DFT results

The (100) surface of Si2CN4 [Aea2] (8.3 Å film) was studied in PBE, where its mean nearest-neighbour distance equals 1.482 angstrom, its height difference between the highest and lowest nuclei in the film equals 6.821 angstrom and its minimum interatomic distance equals 1.201 angstrom.

Ga4Al12SiN15 [R3m, No. 160] was studied in PBE, where its maximum local spin moment equals 0.172 μ_B.